Computed values

| Formula | Space group | System | Theory | Remark | Result |
|---|---|---|---|---|---|
| HfO2 | P42/nmc | Ir on Hf's site | r2SCAN | the spin is unsure | unpaired electron number in the q = +7 state 2; unpaired electron number in the q = +6 state 3; unpaired electron number in the q = +5 state 0.0; unpaired electron number in the q = +2 state 3; unpaired electron number in the q = +1 state 2; unpaired electron number in the q = 0 state 1 |
| macedonite (lead titanium oxide) | - | rhodium substituting for titanium | r2SCAN | a lower state may be missing; the spin is unsure | unpaired electron number in the q = -2 state 1; unpaired electron number in the q = -3 state 0.0; μ_Rh in the PAW sphere at defect charge state q = -2 0.81 μB |
| Pb2ZrTiO6 | R3m | interstitial Ag | r2SCAN | the spin is unsure; a lower state may be missing | unpaired electron number in the q = +3 state 0.0; unpaired electron number in the q = +2 state 1; unpaired electron number in the q = +1 state 0.0; unpaired electron number in the q = -1 state 0.0 |
| zinc-blende AlAs | F-43m | interstitial Mn | r2SCAN | a lower state may be missing | unpaired electron number in the q = +2 state 5; unpaired electron number in the q = +1 state 4; unpaired electron number in the q = 0 state 3; μ_Mn in the PAW sphere at defect charge state q = +2 4.07 μB; μ_Mn in the PAW sphere at defect charge state q = +1 3.60 μB; μ_Mn in the PAW sphere at defect charge state q = 0 3.25 μB |
| MgZnSe₂ | P4̄m2 | molybdenum substituting for zinc, ordered alloy | r2SCAN+rVV10 | the spin is unsure | unpaired electron number in the q = +2 state 2; unpaired electron number in the q = +1 state 3; unpaired electron number in the q = 0 state 4; unpaired electron number in the q = -1 state 5; μ_Mo in the PAW sphere at defect charge state q = +2 1.68 μB; μ_Mo in the PAW sphere at defect charge state q = +1 2.44 μB |
| rhombohedral BaTiO3 | R3m | interstitial Mo | r2SCAN | the spin is unsure; a lower state may be missing; the guest may have taken a host atom's site | unpaired electron number in the q = +6 state 0.0; unpaired electron number in the q = +5 state 1; unpaired electron number in the q = +4 state 2; unpaired electron number in the q = +3 state 3; μ_Mo in the PAW sphere at defect charge state q = +5 0.05 μB; μ_Mo in the PAW sphere at defect charge state q = +4 0.70 μB |
| t-zirconium oxide | - | cobalt substituting for zirconium | r2SCAN | - | unpaired electron number in the q = +4 state 3; unpaired electron number in the q = +3 state 2; unpaired electron number in the q = 0 state 5; unpaired electron number in the q = -1 state 4; unpaired electron number in the q = -2 state 3 |
| ZrSiO₄ (zirconium orthosilicate) | I4₁/amd | copper substituting for silicon | r2SCAN | the spin is unsure | unpaired electron number in the q = 0 state 3; unpaired electron number in the q = -1 state 2; unpaired electron number in the q = -2 state 1; unpaired electron number in the q = -3 state 0.0; μ_Cu in the PAW sphere at defect charge state q = 0 1.08 μB; μ_Cu in the PAW sphere at defect charge state q = -1 0.95 μB |
| rhombohedral yttrium oxide fluoride | - | iron substituting for yttrium | r2SCAN | - | unpaired electron number in the q = +3 state 2; unpaired electron number in the q = +2 state 3; unpaired electron number in the q = +1 state 4; unpaired electron number in the q = 0 state 5; unpaired electron number in the q = -1 state 4; unpaired electron number in the q = -2 state 3 |
| zinc blende ZnS | - | iron substituting for zinc | r2SCAN | - | unpaired electron number in the q = +1 state 5; unpaired electron number in the q = 0 state 4; unpaired electron number in the q = -1 state 3; μ_Fe in the PAW sphere at defect charge state q = +1 3.77 μB; μ_Fe in the PAW sphere at defect charge state q = 0 3.43 μB; μ_Fe in the PAW sphere at defect charge state q = -1 2.70 μB |
| CuAu-ordered GaAlAs2 | P-4m2 | Br on As's site, an ordered alloy | r2SCAN | - | unpaired electron number in the q = +2 state 0.0; unpaired electron number in the q = +1 state 1; unpaired electron number in the q = 0 state 0.0; μ_Br in the PAW sphere at defect charge state q = +1 0.00 μB |
| InAlP₂ | P4̄m2 | tantalum substituting for indium | r2SCAN | the spin is unsure | unpaired electron number in the q = +2 state 0.0; unpaired electron number in the q = +1 state 1; unpaired electron number in the q = 0 state 2; μ_Ta in the PAW sphere at defect charge state q = +1 0.64 μB; μ_Ta in the PAW sphere at defect charge state q = 0 1.13 μB |
| ferroelectric LN | R3c | argon interstitial | r2SCAN | the spin is unsure; a lower state may be missing; the guest may have taken a host atom's site | unpaired electron number in the q = +4 state 0.0; unpaired electron number in the q = +3 state 1; unpaired electron number in the q = +2 state 0.0; unpaired electron number in the q = 0 state 0.0; μ_Ar in the PAW sphere at defect charge state q = +3 0.00 μB |